Computed values

With DFT (r2SCAN), we obtain for antiperovskite Co<sub>3</sub>SnC an optical dielectric constant (real part, 633 nm) of 6.9 and an ε″(633 nm) of 11.